[LAK on r2SCAN geometries] amorphous InGaZnO4 (cooled at 3 K/ps), O atom (bonded to 1 In and 2 Ga; to 1 In and 3 Ga without the defect; 3.46 Å from the defect) at an O vacancy (charge 0; the missing O was bonded to 3 In and 1 Zn; nearest metals In at 1.4 Å, In at 2.0 Å, In at 2.7 Å, Zn at 2.7 Å and Ga at 3.1 Å) (remark: such values missed their lab check; a learned potential made the glass; it may ionize in a larger cell): ¹⁷O quadrupole coupling constant (C_Q) = 4.80 MHz